DFT results

r²SCAN predicts that V_N[0] (next to 1 Mo and 5 W) in MoW3N4 (Pmn2_1, #31) (32-atom cell) has a density of states within about 0.4 eV of the Fermi level of 0.446 states/eV per atom.
HSE predicts that Au2CuSn3 (Cmcm) has a density of states within about 0.4 eV of the Fermi level of 0.332 states/eV per atom.